Compound & System & Method & Remark & Result \\
\hline
SiO2 on Si0.75Ge0.25(001) strained to Si & Si dangling bond (backed by two Si and one Ge, a centre of the Pb family) near the interface, 0.9 Å into the Si0.75Ge0.25 from interface 1, total charge 0, reaction: Si-H + NH3 → Si-NH2 + H2 & HSE06 hybrid DFT & one path at one site in one model; not checked against measurements & energy of the initial state relative to the neutral passivated site alone and NH3 in the gas 0.19 eV; energy of the transition state relative to the neutral passivated site alone and NH3 in the gas 1.57 eV; energy of the final state relative to the neutral passivated site alone and NH3 in the gas 0.36 eV \\
Ga dangling bond back-bonded to three N atoms near the interface of SiO$_{2}$ on the polar faces of Al$_{0.25}$Ga$_{0.75}$N & 0.6 Å into the Al0.25Ga0.75N from interface 1, the metal face, (0001), of Al0.25Ga0.75N against SiO2, total charge 0, reaction: among the atoms of Ga-H + NH3, a step that breaks Ga-H, Ga-O and N-H and forms Al-N, Al-H, Ga-O and H-H & HSE06 hybrid DFT & one path at one site in one model; the H2 is bound to the site; not checked against measurements & energy of the initial state relative to the neutral passivated site alone and NH3 in the gas -1.58 eV; energy of the final state relative to the neutral passivated site alone and NH3 in the gas -0.38 eV \\
Si dangling bond with two Si and one O back bonds near the Si(001)/HfO$_{2}$ interface & 0.4 Å into the Si from interface 1, the upper (001) face of Si against HfO2, total charge 0, reaction: Si-H + NH3 → Si-NH2 + H2 & r2SCAN+rVV10 & one path at one site in one model; not checked against measurements & energy of the initial state relative to the neutral passivated site alone and NH3 in the gas -0.11 eV; energy of the transition state relative to the neutral passivated site alone and NH3 in the gas 1.37 eV \\